Sr4Nb3O10 (space group I4/mmm), u: 3.1, j: 0.48, double counting: following, bands: r2scan, kelvin: 600 by r2SCAN+DMFT at 600 K with U = 3.1 eV and J = 0.48 eV => magnetic-ion character at the poorer band edge in DMFT, set to 0 if gapless or if a wide band determines the gap 0.00 %
thorium monophosphide (ThP) (space group #225) by r²SCAN => enthalpy of formation -1.7 eV/atom [experimental value: formation enthalpy -83.2 kcal/mol (single crystal, 298 K)]
Ca4NH5 (space group Immm) by diffusion Monte Carlo on cohesion (with LDA's fixed nodes) => DMC cohesive energy 3.09 eV/atom
In2N2NbTi3 (space group #156) by r²SCAN => cell volume per atom 15 A^3/atom